Simulation summary

NbFeSb in No. 216, +1.5% strain applied along the [001] axis
functional: PET-OMat-S (machine-learned potential)
energy relative to the unstrained structure: 3.290 meV/atom
σ (uniaxial, tension positive): 3.885 GPa